Computed values

With rev-vdW-DF2, we obtain for S substituting for one Mo atom at a depth of 1.7 Å in Si-terminated hexagonal MoSi₂(101̄1) (S relaxes off the site) (remark: this method missed its lab check on pure metals; metastable, as the impurity lies lower away from the site) a substitution energy (S taken from gaseous H2S minus H2, Mo returned to solid Mo) of 1.15 eV and a segregation energy (from the like site 4.6 Å deep, negative if this site is favored) of -2.55 eV.